Calculated properties

Q: What does r2SCAN on HSE06 geometries give for Si_Hf-Si_Hf in hafnium oxide (HfO2) [#29] (charge +1, spin 1/2, about C1 symmetry, nucleus: Si with 4 O at 1.64 to 1.67 Å, part of the defect, 2.84 Å from the atom with the most spin) (remark: a lower, rearranged state exists; the electron may be partly the host's own)?
A: The Voronoi spin population of the atom is -0.004 electrons.